Calculated properties

[DFT (r2SCAN)] Mg₂₆CrO₂₇ in I4/mmm (remark: the magnetic order is undecided): total magnetic moment per atom = 0.07 μ_B/atom